Calculated properties

formula & space group & system & method & remark & result \\
\hline
rhombohedral Ga$_2$TeSe & R3m & under biaxial strain of +3% in the (0001) plane & DFT (LDA) & - & energy relative to the unstrained cell 13.12 meV/atom; mean in-plane stress, positive in tension 2.619 GPa \\
monoclinic Ge$_4$Si & C2/m & - & DFT-r2SCAN & - & volume 22.2 Å³/atom \\
monoclinic CdHgSeTe & Pm & -1.6% strain applied along the [001] axis & DFT-r2SCAN & without LO-TO splitting & highest zone-center phonon frequency 174 cm-1 \\
L12 TaRh$_3$ & Pm$\bar{3}$m & - & DFT-PBEsol & without LO-TO splitting & highest zone-center phonon frequency 227 cm-1 \\